DFT results

When pyridine adsorbed on Si0.5Ge0.5(100), with OH on each dimer's Si and H on its Ge, on alternate sides of the row (coverage 0.82 per nm², intact) is calculated with rev-vdW-DF2//r2SCAN+rVV10 (remark: not checked against measurements; one random arrangement of the alloy), the adsorption energy, negative when adsorption is favourable is -0.77 eV.
We ran RPBE//rev-vdW-DF2 on O2 on C2H5-precovered Ru(10-15) (5.9 C2H5/nm²) (lateral cell area: 1.35 nm²) (remark: the same calculation in rev-vdW-DF2 missed its lab check on clean surfaces; it may split as it lands; the layer has a lower arrangement that the search missed; the search may have missed a lower arrangement of the layer) and found that its surface binding energy of the adsorbate, Eb (negative if bound) is -0.96 eV.
We ran r2SCAN+rVV10 on NH3 on unpassivated, bare Cu(100) (associative (non-dissociative) adsorption at 0.99 nm⁻²) (remark: this method missed its lab check) and found that its adsorption energy, negative when adsorption is favourable is -0.89 eV.
When C2H6 adsorbed on bare anatase TiO2(101) (coverage 0.86 per nm², intact) is calculated with rev-vdW-DF2//r2SCAN+rVV10, the adsorption energy, negative when adsorption is favourable is -0.26 eV.
When H2O adsorbed on fluorinated bixbyite In2O3(111), with 10.1 F per nm² (coverage 0.56 per nm², intact) is calculated with HSE06-D3//r2SCAN+rVV10 (remark: not checked against measurements; one of several forms of this termination; a bond of the surface opens), the adsorption energy, negative when adsorption is favourable is -1.33 eV.
We ran r2SCAN+rVV10//rev-vdW-DF2 on the cyclic surface species cyclo[CH2CH2CH2CH2CH2] on the mixed aluminum/cobalt-terminated CoAl(110) face (remark: the same calculation in rev-vdW-DF2 missed its lab check; the slab's lower magnetic state isn't used) and found that its surface binding energy of the adsorbate, Eb (negative if bound) is -0.63 eV and its reaction energy of formation from gaseous CH4 and gaseous H2 is 3.30 eV.
We ran rev-vdW-DF2 on EtNH2 adsorbed on bare cubic TaN(100), distorted (coverage 0.65 per nm², intact) (remark: the same calculation in r2SCAN+rVV10 missed its lab check; the thin slab distorts; the surface is metastable, as it has a lower form) and found that its adsorption energy, negative when adsorption is favourable is -1.52 eV.
When WF6 adsorbed on amorphous HfO2 with 6.7 F per nm² (associative (non-dissociative) adsorption at 0.84 nm⁻²) is calculated with HSE06-D3//r2SCAN+rVV10 (remark: not checked against measurements; one small patch, and a learned potential made the glass; the surface is metastable, as it has a lower form; a bond of the surface opens), the adsorption energy, negative when adsorption is favourable is -1.45 eV.
We ran rev-vdW-DF2//r2SCAN+rVV10 on B(OMe)3 adsorbed on α-cristobalite SiO2(101) with 4.9 single silanols per nm² (coverage 0.61 per nm², intact) (remark: the same calculation in r2SCAN+rVV10 missed its lab check) and found that its adsorption energy, negative when adsorption is favourable is -0.82 eV.
We ran optB88-vdW//rev-vdW-DF2 on Si2H6 adsorbed on Si-terminated C54-TiSi2(111) precovered with 4.4 CH3CH(CH3)O per nm² (1.36 nm² cell) (remark: the same calculation in rev-vdW-DF2 missed its lab check on clean surfaces; the surface itself rearranges; the layer rearranges into a lower form than its reference; an adsorbed state may be short-lived; the search may have missed a lower arrangement of the layer) and found that its surface binding energy of the adsorbate, Eb (negative if bound) is -0.35 eV.
We ran RPBE//rev-vdW-DF2 on HMe-amd adsorbed on Ru/Si-terminated CsCl-type RuSi(110) (HMe-amd: N,N'-dimethylacetamidine) (remark: the same calculation in rev-vdW-DF2 missed its lab check) and found that its surface binding energy of the adsorbate, Eb (negative if bound) is -0.16 eV and its E_form (ref. CH4(g), NH3(g), H2(g)) is 5.16 eV.
When CH3CHCH2 adsorbed on Mo(110) is calculated with r2SCAN+rVV10//rev-vdW-DF2 (remark: the same calculation in rev-vdW-DF2 missed its lab check), the surface binding energy of the adsorbate, Eb (negative if bound) is -1.98 eV and the reaction energy of formation from gaseous CH4 and gaseous H2 is 1.19 eV.
When Hf(OtBu)4 adsorbed on amorphous Al2O3 with 7.2 OH per nm² (associative (non-dissociative) adsorption at 0.45 nm⁻²) is calculated with r2SCAN+rVV10 (remark: not checked against measurements; partly dissociated, with a bond stretched by over 18%; one small patch, and a learned potential made the glass; the surface is metastable, as it has a lower form; a bond of the surface opens), the adsorption energy, negative when adsorption is favourable is -2.14 eV.
We ran RPBE//rev-vdW-DF2 on SiH3N(CH3)2 on Co/Si-terminated CoSi(100) (remark: the same calculation in rev-vdW-DF2 missed its lab check; some starts fell apart, so it may be short-lived) and found that its surface binding energy of the adsorbate, Eb (negative if bound) is -0.81 eV and its formation energy (gas-phase reference states: CH4, NH3, SiH4, H2) is 1.32 eV.
We ran r2SCAN+rVV10//rev-vdW-DF2 on AlI3 adsorbed on Al-terminated θ-CuAl2(001) precovered with 15.7 Al per nm² (lateral cell area: 1.46 nm²) (remark: the same calculation in rev-vdW-DF2 missed its lab check on clean surfaces; an adsorbed state may be short-lived) and found that its surface binding energy of the adsorbate, Eb (negative if bound) is -2.06 eV and its E_ads − E_ads(clean surface), positive if weaker is 0.08 eV.
When Hf(MeCp)2Me(OMe) adsorbed on bare α-MoO3(010) (associative (non-dissociative) adsorption at 0.77 nm⁻²) is calculated with r2SCAN+rVV10 (remark: not checked against measurements; electrons probably enter the slab's conduction band, so it's sensitive to the cell and method; at best metastable, as a reacted form is lower in r2SCAN+rVV10), the adsorption energy, negative when adsorption is favourable is -0.92 eV.